Calculated properties

With r²SCAN, we obtain for Y$_2$MgAl$_2$ (P4/mbm, No. 127) an ω$_p$ of 3.33 eV, a square root of the mean-square Fermi velocity of 3.96 ×10⁵ m/s, a ρ$_0$ × λ of 18.6 ×10⁻¹⁶ Ω m², a lowest plasma frequency ω$_p$ of 3.23 eV, a maximum plasma frequency of 3.38 eV and a best-axis ρλ of 18.3 ×10⁻¹⁶ Ω m². Calculations on LaMoMnSi$_2$ (I-4m2, No. 119) with r²SCAN yield an interband part of Im ε(ω) at a photon energy of 3 eV of 13 and an interband part of Im ε(ω) at a photon energy of 5 eV of 9.3. With r2SCAN+U, we obtain for CrSnO4 (I-4m2) a Cr–O nearest-neighbor distance of 1.93 Å and a Sn–O nearest-neighbor distance of 1.99 Å. With r²SCAN, we obtain for Pr$_6$Pd$_{13}$Cd$_4$ (Im-3m, No. 229) a DOS(E$_F$) of 0.30 per eV per atom. Calculations on Sc$_5$Fe$_2$Ag (I4/mcm, No. 140) with r²SCAN yield an avg. Bader charge (Sc) of 1.29 e, an avg. Bader charge (Fe) of -2.11 e and an avg. Bader charge (Ag) of -2.22 e. With r²SCAN, we obtain for Hf$_4$CoRu$_3$ (Pmmm, No. 47) a density of states at the Fermi energy including spin-orbit interaction of 0.36 per eV per atom and a SOC-corrected cohesive energy of 6.62 eV atom⁻¹. Calculations on Ca$_3$Pd$_8$In (R3m, No. 160) with r²SCAN yield an ω$_p$ of 3.15 eV, a square root of the mean-square Fermi velocity of 4.08 ×10⁵ m/s, a ρ$_0$ × λ of 21.1 ×10⁻¹⁶ Ω m², a lowest plasma frequency ω$_p$ of 2.82 eV, a maximum plasma frequency of 3.31 eV and a best-axis ρλ of 19.2 ×10⁻¹⁶ Ω m². Calculations on Ba$_3$AgGa$_2$ (Cmmm, No. 65) with r²SCAN yield an electron occupation of the 5p subshell per barium atom of 6.0, an occupied Ba 5p band centre relative to E$_F$ of -14.04 eV, an electron occupation of the 4d subshell per silver atom of 9.9, an occupied Ag 4d band centre relative to E$_F$ of -4.85 eV, an electron occupation of the 4s subshell per gallium atom of 1.7 and an occupied Ga 4s band centre relative to E$_F$ of -5.55 eV. With r²SCAN, we obtain for ScZrNi (Pnma, No. 62) a volume of 18.8 Å³ per atom. Calculations on Ta$_4$GeC$_2$S (P-6m2, No. 187) with r²SCAN yield a ħω_p (intraband, unscreened) of 4.99 eV, a minimum unscreened plasma energy over polarizations of 4.80 eV, a lowest plasmon energy of 22.43 eV, a quasi-static Q$_{LSPR}$ (−ε$_1$/ε$_2$) at 633 nm of 0.39, a percentage of solar radiation absorbed by an opaque slab of 39 % and a visible transmittance T$_{vis}$ at a film thickness of 10 nm of 25 %. With r2SCAN+rVV10, we obtain for C$_{11}$H$_{11}$N$_3$O$_2$S (P-1, No. 2) a CBM effective mass of 4.60 mₑ. With r²SCAN, we obtain for ScAuAl$_2$ (Cmcm, No. 63) an ω$_p$ of 3.60 eV, a square root of the mean-square Fermi velocity of 5.34 ×10⁵ m/s, a ρ$_0$ × λ of 21.8 ×10⁻¹⁶ Ω m², a lowest plasma frequency ω$_p$ of 3.35 eV, a maximum plasma frequency of 3.88 eV and a best-axis ρλ of 18.0 ×10⁻¹⁶ Ω m². With r²SCAN, we obtain for Ca4Pt3Ag (Pmm2) an absorption cross section per unit volume of a small sphere in water from 400 to 700 nm of 19 μm²/μm³ and an absorption cross section per unit volume of a small sphere in water from 700 to 1350 nm of 5.7 μm²/μm³. Calculations on Cd$_2$Cr$_3$O$_8$ (P-1, No. 2) with r2SCAN+U yield an avg. Bader charge (Cd) of 1.40 e, an avg. Bader charge (Cr) of 2.06 e and an avg. Bader charge (O) of -1.12 e. Calculations on Co6TbGe6 (P6/mmm) with r²SCAN yield a theoretical density of 9.07 g/cm³. With r²SCAN, we obtain for Sc$_3$Mg$_2$Ir (Cmmm, No. 65) a lightness (L*) of 79, an a* (CIELAB colour) of -1, a CIELAB yellow-blue coordinate b* of 9 and a C* value in CIELAB color space of 9.